Calculated properties

* H2(ads) on TiN(100) with N/Ti termination: detailed balance with unit sticking on rev-vdW-DF2 (remark: this method missed its lab check on binding energies) log₁₀ of the desorption rate coefficient in s⁻¹ at 200 °C 13.2, log₁₀ of the desorption rate coefficient in s⁻¹ at 300 °C 13.2, log₁₀ of the desorption rate coefficient in s⁻¹ at 400 °C 13.2
* BuSH adsorbed on bare NiSi(010), in the setting Pnma, whose b is the shortest axis, coverage 0.89 per nm², intact: r²SCAN+rVV10 (remark: the thin slab distorts; the surface is metastable, as it has a lower form; at best metastable, as a reacted form is lower in r2SCAN+rVV10) shortest adsorbate–surface S–Ni distance 2.25 angstrom, largest change in S-C bond length on adsorption 0.011 angstrom
* Ir(fcc)/W(bcc, 4 ML)/Ir(fcc) stack in the (111)/(110)/(111) orientation, bottom/middle/top, surface cell ratio 15:14:15, ε_max = 1.8%, in-plane rotation of close-packed rows between adjacent crystals 11° (lower interface), 11° (upper interface), leads co-oriented: RPBE (remark: the same calculation in r2SCAN missed its lab check; an idealized interface) W_ad of the W/upper Ir interface 4.71 J m-2
* aqueous conversion of [Zr(SO3)(OH)2(H2O)4] (dodecahedral, singlet, ligand bound by 2 O) to [Zr(SO3)(OH)2(H2O)3] (pentagonal bipyramidal, singlet, ligand bound by 2 O), balanced by liquid water; ligand, in any protonation state: sulfite: PBE0-D3(BJ)/SMD//B3LYP-D4 with no outer waters (remark: not checked against measurements) change in standard Gibbs free energy at 25 °C -29.1 kJ mol⁻¹
* outward diffusion of B at the Pt(111) surface, 2.1 B atoms/nm², from its most stable site up to 2.15 Å deep to that on the surface: rev-vdW-DF2 (remark: not checked against measurements) overall activation energy (no ZPE) 0.53 eV, ZPE correction to E_a -0.01 eV, pre-exponential factor k_0 of the rate coefficient at 300 °C 7.1e+12 s⁻¹
* HN(CH3)2 adsorbed on Al-terminated RuAl(100): r²SCAN+rVV10//rev-vdW-DF2 (remark: the same calculation in rev-vdW-DF2 missed its lab check on binding energies) ΔG of adsorption at 200 °C and a pressure of 10 Pa, harmonic adsorbate model 0.09 eV, ΔG of adsorption at 300 °C and a pressure of 10 Pa, harmonic adsorbate model 0.34 eV, ΔG of adsorption at 400 °C and a pressure of 10 Pa, harmonic adsorbate model 0.59 eV
* low-density amorphous InGaZnO4 (5.24 g/cm³), Ga atom (bonded to 4 O; 1.84 Å from the defect) at an O vacancy (charge 0; the missing O was bonded to 1 In, 2 Ga and 1 Zn; nearest metals Zn at 1.7 Å, Ga at 1.8 Å, Ga at 1.9 Å, In at 2.5 Å and Zn at 3.7 Å): r2SCAN (remark: not checked against measurements; a learned potential made the glass; with the core hole its sign may differ) Ga 1s XPS binding energy shift (initial-state approximation) referenced to the mean of all Ga sites in the defect-free film 0.11 eV, Ga 1s binding energy shift in the initial-state approximation, relative to the same atom without the defect 0.01 eV
* amorphous Ga-Zn oxide (Ga:Zn = 1:1), O atom (bonded to 1 Ga and 3 Zn; 3.61 Å from the defect) at an O vacancy (charge +2; the missing O was bonded to 1 Ga and 2 Zn; nearest metals Ga at 1.8 Å, Zn at 2.1 Å, Zn at 2.2 Å, Ga at 3.2 Å and Zn at 3.5 Å): LAK on r²SCAN geometries (remark: such values missed their lab check; a learned potential made the glass) C_Q (e²qQ/h) of ¹⁷O 3.39 MHz
* bare W(110), surface W atom (bonded to 10 W, and to Br of the adsorbate; level with the adsorbate-free surface's top heavy atom; one of 4 alike) beside reacted HfBr4 (split into Br2Hf (on W) and 2 × Br (on W)), coverage 0.88 per nm²: r²SCAN+rVV10 (remark: other products may be lower) length of the shortest tungsten–tungsten bond 2.69 angstrom, longest W–W bond 3.18 angstrom, W–Br bond length to the adsorbate 2.68 angstrom
* cubic NbC [Fm-3m, No. 225], H at a vacancy trap on the C sublattice, H in 6-fold Nb coordination: r2SCAN smallest ħω of the three localized H modes in a rigid host lattice 79 meV, intermediate ħω of the three localized H modes in a rigid host lattice 79 meV, vibrational quantum hν of H in a rigid host (stiffest of three modes) 79 meV
* O vacancy decorated with 2 Cl near the interface of amorphous SiO2 on amorphous InGaZnO4 (model no. 2), a-InGaZnO4 side of interface 1, d = 0.5 Å: r2SCAN (remark: one site in one model; shallow levels aren't counted; includes a wider rearrangement of the stack) thermodynamically stable charge state for all Fermi levels in the gap of amorphous InGaZnO4 0.00 e
* 4H-SiC, W at the Si position, 4H phase at 300 K, k-type Si position, uncharged, 2 unpaired e⁻, defect conc. 1E20/cm3, relaxation-time approx.: r²SCAN + T-matrix and Boltzmann transport (remark: this method missed its lab check; leaves out scattering by the defect's spin or reorientation) phonon frequency at 50% cumulative lattice thermal conductivity 6.2 THz, MFP below which phonons contribute 50% of the lattice thermal conductivity 84 nm